1. baddeleyite-type HfO₂, Lu-F pair (Lu_Hf–F_O), 0 charge state, on the oxygen site with 3 hafnium neighbors between 2.04 and 2.14 Å: r2SCAN (remark: such values missed their lab check) initial-state O 1s core-level shift (CLS, binding-energy scale) from pristine bulk for one atom in the shell 3.3 Å from the defect center, higher in value of the shell's 2 site classes 0.07 eV, O 1s XPS binding energy shift from the pristine host (initial-state approximation, one atom 3.4 Å away from the defect center) 0.06 eV, O 1s binding-energy shift from the defect-free crystal in the initial-state approximation (average of 3 atoms 3.6 Å from the defect center) 0.07 eV, O 1s XPS binding energy shift from the pristine host (initial-state approximation, one atom 4.8 Å away from the defect center) 0.20 eV, O 1s XPS binding energy shift from the pristine host (initial-state approximation, one atom 5.0 Å away from the defect center) 0.22 eV
2. ordered Hf₀.₅Zr₀.₅O₂ (space group Pc), Ti-N pair (Ti_Hf–N_O), +1 charge state, polar o-phase, Hf and Zr ordered on alternate (001) planes, O site with O–Hf = 2.04–2.14 Å (×2) and O–Zr = 2.17 Å (×1): r2SCAN (remark: such values missed their lab check) O 1s XPS binding energy shift from the pristine host (initial-state approximation, one atom 4.8 Å away from the defect center) 0.24 eV